Simulation summary

Calculations on MgGaVO4 (P4122) with r2SCAN+U yield a volumetric mass density of 4.81 g/cc and an E_compound − E_competing phases of -11 meV per atom.
Calculations on hexagonal YGaGe (P6_3/mmc, No. 194) with DFT-r2SCAN yield a volumetric mass density of 6.22 g/cc, an E_compound − E_competing phases of 48 meV per atom, a cohesion energy of 4.30 eV atom⁻¹ and a Fermi-level density of states of 0.30 per eV per atom.
Calculations on Mn2FeCoP2 (Pmc21) with DFT-r2SCAN yield a volumetric mass density of 6.79 g/cc, an E_compound − E_competing phases of 12 meV per atom, a cohesion energy of 4.35 eV atom⁻¹ and a Fermi-level density of states of 0.44 per eV per atom.
With r2SCAN+rVV10, we obtain for Rb2CuTaTe4 (Fddd) a volumetric mass density of 5.30 g/cc, an E_compound − E_competing phases of 2 meV per atom and a cohesion energy of 3.77 eV atom⁻¹.
With DFT-r2SCAN, we obtain for tetragonal LiCuAl2O4 (I-4, No. 82) a volumetric mass density of 3.73 g/cc, an E_compound − E_competing phases of 116 meV per atom and a cohesion energy of 5.51 eV atom⁻¹.
With DFT-r2SCAN, we obtain for tetragonal ZrPd5Si (P4/mmm, No. 123) a volumetric mass density of 9.85 g/cc, an E_compound − E_competing phases of -16 meV per atom, a cohesion energy of 5.19 eV atom⁻¹ and a Fermi-level density of states of 0.24 per eV per atom.
With revTPSS, we obtain for orthorhombic HoNi2Al5 (Immm, No. 71) a volumetric mass density of 5.45 g/cc and a Fermi-level density of states of 0.30 per eV per atom.
Calculations on BaSrMgWO6 (F-43m) with DFT-r2SCAN yield a volumetric mass density of 6.82 g/cc, an E_compound − E_competing phases of 11 meV per atom and a cohesion energy of 6.06 eV atom⁻¹.
Calculations on tetragonal Pd4Se (P-42_1c, No. 114) with r2SCAN+rVV10 yield a volumetric mass density of 10.76 g/cc, an E_compound − E_competing phases of -11 meV per atom, a cohesion energy of 4.28 eV atom⁻¹ and a Fermi-level density of states of 0.44 per eV per atom. In the lab, it shows a density of 10.74 g/cm³ (pycnometry).
Calculations on Sc4Sb2O (I4/mmm) with r2SCAN+rVV10 yield a volumetric mass density of 5.27 g/cc, an E_compound − E_competing phases of 85 meV per atom, a cohesion energy of 5.22 eV atom⁻¹ and a Fermi-level density of states of 0.54 per eV per atom.
With r2SCAN+U, we obtain for triclinic Ca8La8CdCo7Nb8O48 (P1, No. 1) a volumetric mass density of 5.74 g/cc and an E_compound − E_competing phases of 4 meV per atom.
Calculations on triclinic Ba3SrCa2W2O12 (P1, No. 1) with DFT-r2SCAN yield a volumetric mass density of 6.48 g/cc, an E_compound − E_competing phases of 8 meV per atom and a cohesion energy of 6.17 eV atom⁻¹.
Calculations on rhombohedral Li2NiSn3O8 (R-3m, No. 166) with DFT-r2SCAN yield a volumetric mass density of 5.59 g/cc, an E_compound − E_competing phases of 10 meV per atom and a cohesion energy of 4.69 eV atom⁻¹.
Calculations on triclinic BaBS3 (P1, No. 1) with r2SCAN+rVV10 yield a volumetric mass density of 3.24 g/cc, an E_compound − E_competing phases of 53 meV per atom and a cohesion energy of 4.82 eV atom⁻¹.
With r2SCAN+D4, we obtain for rhombohedral BiGeTe3 (R-3, No. 148) a volumetric mass density of 6.41 g/cc and an E_compound − E_competing phases of -35 meV per atom.
Calculations on triclinic Li2MnW2O8 (P-1, No. 2) with r2SCAN+U yield a volumetric mass density of 6.68 g/cc and an E_compound − E_competing phases of -3 meV per atom.
With DFT-r2SCAN, we obtain for ZnAl2GeN4 (Pmn21) a volumetric mass density of 4.73 g/cc, an E_compound − E_competing phases of -3 meV per atom and a cohesion energy of 4.94 eV atom⁻¹.
With DFT-r2SCAN, we obtain for rhombohedral Y3VCo8 (R-3m, No. 166) a volumetric mass density of 7.32 g/cc, an E_compound − E_competing phases of 110 meV per atom, a cohesion energy of 4.60 eV atom⁻¹ and a Fermi-level density of states of 0.97 per eV per atom.
Calculations on orthorhombic MgCoGe2 (Cmcm, No. 63) with DFT-r2SCAN yield a volumetric mass density of 6.30 g/cc, an E_compound − E_competing phases of 63 meV per atom, a cohesion energy of 3.67 eV atom⁻¹ and a Fermi-level density of states of 0.33 per eV per atom.
Calculations on cubic perovskite BaNbO3 with r2SCAN+rVV10 yield a volumetric mass density of 6.76 g/cc, an E_compound − E_competing phases of -25 meV per atom, a cohesion energy of 6.70 eV atom⁻¹ and a Fermi-level density of states of 0.25 per eV per atom.
With r2SCAN+U, we obtain for brownmillerite-type Ca2MnFeO5 a volumetric mass density of 4.07 g/cc and an E_compound − E_competing phases of 6 meV per atom.
With DFT-r2SCAN, we obtain for Zr5CrSb2 (I4/mcm) a volumetric mass density of 7.21 g/cc, an E_compound − E_competing phases of 33 meV per atom, a cohesion energy of 5.16 eV atom⁻¹ and a Fermi-level density of states of 0.75 per eV per atom.
With r2SCAN+rVV10, we obtain for stannite Cu2HgGeS4 a volumetric mass density of 5.59 g/cc, an E_compound − E_competing phases of -1 meV per atom and a cohesion energy of 3.55 eV atom⁻¹. When it is measured, the density is 5.5339 g/cm³ (tetragonal, low-temperature modification, X-ray density).
Calculations on triclinic Ag4TeS5 (P-1, No. 2) with r2SCAN+rVV10 yield a volumetric mass density of 4.93 g/cc, an E_compound − E_competing phases of 122 meV per atom and a cohesion energy of 3.03 eV atom⁻¹.